Within PBE, a neutral N interstitial in fluorite-type CoSi2 [Fm-3m] (24-atom cell) is found to have a largest shift of a host atom of 0.322 Å.
Within PBE, a H_i[0] center in Ga2O3 (gallium(III) oxide) [P-1] (30-atom supercell) is found to have a largest shift of a host atom of 0.212 Å.
Within PBE, a Se_i[0] center in TiSe (titanium monoselenide) [Pnma] (32-atom supercell) is found to have a largest shift of a host atom of 1.957 Å.
Within PBEsol, a V_O[0] center (site 4 of 4) in LaYNb2O8 [C2] (24-atom supercell) is found to have a largest shift of a host atom of 0.308 Å.
Within PBE+D3(BJ), a Bi_i[0] center in CuBiSCl2 [Cmcm] (30-atom supercell) is found to have a largest shift of a host atom of 1.574 Å.
A H_i[0] center in zinc-blende silicon carbide (32-atom supercell) was studied in PBE, where its largest shift of a host atom equals 0.169 Å.
Within PBEsol, a H_i[0] center in LaYH2O4 [Pm] (32-atom supercell) is found to have a largest shift of a host atom of 0.150 Å.
Within PBE, a H_i[0] center in low cristobalite (silica) (24-atom supercell) is found to have a largest shift of a host atom of 0.041 Å.
A Li_i[0] center in HfZrGe2O8 [I-4] (24-atom supercell) was studied in PBE, where its largest shift of a host atom equals 0.183 Å.
A H_i[0] center in delafossite silver indium oxide [R-3m] (28-atom supercell) was studied in PBE, where its largest shift of a host atom equals 0.644 Å.
A neutral Ti interstitial in Ba2TiTaO6 [P4/mmm] (30-atom cell) was studied in PBE, where its largest shift of a host atom equals 0.455 Å.
A N_i[0] center in ordered In0.5Ga0.5N [Cm] (36-atom supercell) was studied in PBEsol, where its largest shift of a host atom equals 0.566 Å.
A V_O[0] center (next to 1 P) in NbPO5 (niobium oxyphosphate) [P4/nmm] (28-atom supercell) was studied in PBE, where its largest shift of a host atom equals 0.263 Å.
A B_i[0] center in VMo3N4 [P-3m1] (32-atom supercell) was studied in r²SCAN, where its largest shift of a host atom equals 0.190 Å.
A neutral W interstitial in ZnWO4 [P2/c] (24-atom cell) was studied in PBEsol, where its largest shift of a host atom equals 2.514 Å.
Within PBEsol, a Ge_i[0] center in SnSi5Ge5C [Pm] (24-atom supercell) is found to have a largest shift of a host atom of 0.788 Å.
A H_i[0] center in ordered Sn0.75Si0.25O2 [R-3] (24-atom supercell) was studied in PBEsol, where its largest shift of a host atom equals 0.206 Å.
Within r²SCAN, a neutral B interstitial in Be5Zr [P6/mmm] (54-atom cell) is found to have a largest shift of a host atom of 0.720 Å.
A Cu_i[0] center in BaCoF4 [Cmc21] (24-atom supercell) was studied in PBE, where its largest shift of a host atom equals 1.233 Å.
A Sb_i[0] center in Ga2AlBSb4 [R3m] (32-atom supercell) was studied in PBEsol, where its largest shift of a host atom equals 1.107 Å.
Within r²SCAN, a neutral H interstitial in HfZr3O8 [I-42m] (24-atom cell) is found to have a largest shift of a host atom of 0.499 Å.
Within PBEsol, an O_i[0] center in Ba2NbTiO6 [P4/mmm] (30-atom supercell) is found to have a largest shift of a host atom of 1.025 Å.
Within PBE+D3(BJ), a H_i[0] center in NbMo3S8 [P-6m2] (36-atom supercell) is found to have a largest shift of a host atom of 0.092 Å.
Within r²SCAN, a F_i[0] center in A-type lanthana (30-atom supercell) is found to have a largest shift of a host atom of 0.152 Å.